| compound | symmetry | system | functional | remark | result |
|---|---|---|---|---|---|
| TiAl3 | I4/mmm, #139 | magnesium diffusion via vacancies, at an Al lattice site with a paired Al vacancy, rich limits bounded by the pure elements or by spontaneously forming vacancies, no competing compounds included | DFT-r2SCAN | this method missed its lab check; an upper bound; diffusion in real samples may be far faster | activation energy of diffusion with equilibrium vacancies, Ti-rich 2.94 eV; activation energy of diffusion with equilibrium vacancies, Al-rich 3.52 eV |
| Ti2AlC | P63/mmc, #194 | silver diffusion via vacancies, on the Al sublattice, in a pair with one Al vacancy | PBEsol on r²SCAN geometries | the same calculation in r2SCAN missed its lab check; diffusion in real samples may be far faster | activation energy for diffusion including the vacancy formation energy relative to bulk aluminum 3.76 eV |